Simulation summary

## Br3 P1 Sc2 (P4/mmm, tetragonal), neutral bromine vacancy defect (4-fold site), 24-atom cell
LDA results
remark: doubtful
near-Fermi-level density of states (DOS, window half-width ≈ 0.4 eV): 0.454 states/eV per atom

## Ni3 Ru1 Si8 (Pm-3m, cubic), neutral nickel vacancy defect, 24-atom cell
LDA results
near-Fermi-level density of states (DOS, window half-width ≈ 0.4 eV): 0.265 states/eV per atom

## C49 hafnium disilicide, neutral hydrogen interstitial, 30-atom cell
PBEsol results
near-Fermi-level density of states (DOS, window half-width ≈ 0.4 eV): 0.283 states/eV per atom

## C4 Hf3 Mo1 (R-3m, rhombohedral), neutral carbon vacancy defect (next to 6 Hf), 32-atom cell
PBEsol results
near-Fermi-level density of states (DOS, window half-width ≈ 0.4 eV): 0.255 states/eV per atom